First-principles data

RPBE on r2SCAN+rVV10 geometries predicts that a shorted metal/AlN/metal structure ((0001)-oriented wurtzite film, Ru(0001) electrodes) (8 cation planes thick, hcp Ru strained to fit the film, abrupt single-domain model, with 1/3 H added for each outermost cation at its top interface, polarized toward the top interface) (remark: not checked against measurements; includes any change in the interface's reconstruction) has an energy change from the stoichiometric interface, relative to H2 at 0 K, uncorrected of -0.01 eV per H added.
LDA on r2SCAN+rVV10 geometries gives a wurtzite AlN(0001) capacitor with short-circuited Pt(111) electrodes (8 cation planes thick, fcc Pt strained to fit the film, abrupt single-domain model, with 1/3 H added for each outermost cation at its top interface, polarized toward the top interface) (remark: not checked against measurements; an electrode reconstructed; an electrode reconstructed in the reference capacitor; includes any change in the interface's reconstruction) an energy change from the stoichiometric interface, relative to H2 at 0 K, uncorrected of -0.12 eV per H added.